Simulation summary

| Formula | System | Functional | Remark | Result |
|---|---|---|---|---|
| α-cristobalite SiO2(101) with 4.9 single silanols per nm² | reaction O-H* + Si2H6 → O-SiH2(SiH3)* + H2 (first ligand exchange), 1.63 nm² cell | HSE06-D3(BJ)//r2SCAN+rVV10 with a ωB97M-V cluster correction | not checked against measurements | energy change on reactant adsorption (adsorbed minus separated) -0.41 eV; energy of reaction ΔEr (reactants and products both separated) -1.00 eV; reaction energy from isolated reactants to adsorbed products (before desorption) -1.08 eV; ΔE_des (gaseous product) 0.07 eV |
| clean silicon (001) surface with a 2×1 reconstruction | reaction SiH3CH3(g) → SiH2CH3* + H* (dissociative adsorption) at neighbouring atoms of two dimers in one row (bare Si and bare Si), 2.36 nm² cell | rev-vdW-DF2//r2SCAN+rVV10 | not checked against measurements | energy of adsorption before reaction, with negative values for bound states -0.55 eV |
| otherwise H-covered Si(001)-2×1, with one Ge atom in the nearest like top site that isn't bonded to the site | reaction SiHCl3(g) → SiHCl2* + Cl* (dissociative adsorption) at the two atoms of one dimer (bare Si and bare Si), 2.36 nm² cell | r2SCAN+rVV10 | not checked against measurements | energy of adsorption before reaction, with negative values for bound states -0.37 eV; product energy referenced to the separated reactants -2.42 eV |
| Ge(111), with one H on each top Ge atom | etch step (*Ge)SiHF2 + HCl(g) → *GeH + SiHClF2(g) (HCl breaking the last Si-Ge back bond), 1.25 nm² cell | HSE06-D3(BJ)//r2SCAN+rVV10 with a CCSD(T) cluster correction | not checked against measurements | energy change on adsorption of the intact reactant (negative if bound) -0.20 eV; energy of reaction for infinitely separated reactants and products -0.68 eV; reaction energy from separated reactants to adsorbed products -0.89 eV; E_des of the gaseous product 0.21 eV |
| otherwise H-covered 4H-SiC(0001) | reaction H2(g) + Cl* → H* + HCl(g) (exchange with a surface group; the two bonds swap partners) at a surface Si atom, a neighbouring Si bears H, 0.98 nm² cell | HSE06-D3(BJ)//r2SCAN+rVV10 | not checked against measurements | energy of adsorption before reaction, with negative values for bound states -0.05 eV; E_rxn (separated products vs. separated reactants) 0.99 eV; reaction energy from separated reactants to adsorbed products, before desorption 0.83 eV; energy required to desorb the gaseous product 0.16 eV |
| bare a-HfO2 slab | ligand transfer O* + Hacac → O-H* + acac*, which hands acac to a top Hf atom (originally bonded to 5 O), 1.19 nm² cell | r2SCAN+rVV10 | not checked against measurements; one patch of a glass that a learned potential made | energy of adsorption before the reaction step (negative if bound) -1.93 eV; energy of reaction, separated reactants to product -3.16 eV |
| fluorinated α-phase Al2O3(0001) with 15.3 F per square nanometre | ligand transfer F* + Zn(CH3)2 → CH3* + ZnF(CH3), which hands CH3 to a top Al atom (originally bonded to 3 O and 3 F), 1.37 nm² cell | ωB97M-V//r2SCAN+rVV10 | not checked against measurements | energy of adsorption before the reaction step (negative if bound) -0.30 eV; reaction energy with the surface in its lowest-energy configuration found, separated reactants to separated products 1.80 eV |
| β-Si3N4(0001) surface with 6.0 NH2/nm² and 6.0 NH/nm² | reaction N-AlMe(OiPr)* + NH3 → N-Al(NH2)(OiPr)* + CH4 (co-reactant's ligand exchange; following N-H* + AlMe2(OiPr) → N-AlMe(OiPr)* + CH4; the grafted Al is bonded to one N and two NH2 of the surface), 1.50 nm² cell | RPBE//r2SCAN+rVV10 | not checked against measurements | energy of adsorption before reaction, with negative values for bound states -0.06 eV; E_rxn (separated products vs. separated reactants) -0.86 eV; reaction energy from separated reactants to adsorbed products, before desorption -0.77 eV; energy required to desorb the gaseous product -0.09 eV |